According to r2SCAN+rVV10, Hg2BrF2 [P-1] has a me* (12° from [1−1−1]) of 0.73 mₑ, a me* (6° from [1−11]) of 0.91 mₑ and a me* at 32° from the (100) plane normal of 1.2 mₑ. According to r2SCAN+rVV10, C15H16N2O2 [P-1] has an effective electron mass at 9° to the a direction of 36 mₑ and a me* (11° from [001]) of 45 mₑ. According to r2SCAN+U, MnTa2(P2O7)3 [P21/c] has an electron effective mass along the b axis of 3.4 mₑ, a conduction-band effective mass at 17° from the normal to the (001) plane of 8.5 mₑ and an effective electron mass at 17° to the a direction of 31 mₑ. According to r2SCAN+U, PmMo3(BO3)4 [R32] has a me* in the ab plane of 13 mₑ and an electron effective mass me* along the c direction of 13 mₑ. According to r2SCAN+rVV10, Al(NH3)2Br3 [C2/m] has a me* at 4° from the (100) plane normal of 0.32 mₑ, an electron effective mass along the b axis of 0.35 mₑ and a me* (4° from [001]) of 0.58 mₑ. According to r²SCAN, LiPdPSe4 [I4/mcm] has a me* in the ab plane of 0.94 mₑ and an electron effective mass me* along the c direction of 0.21 mₑ. According to r2SCAN+U, PbCrSbO6 [P-31c] has a me* in the ab plane of 0.27 mₑ and an electron effective mass me* along the c direction of 0.24 mₑ. At the r2SCAN+rVV10 level, CdZnSe2 [P-4m2] shows a me* in the ab plane of 0.11 mₑ and an electron effective mass me* along the c direction of 0.12 mₑ.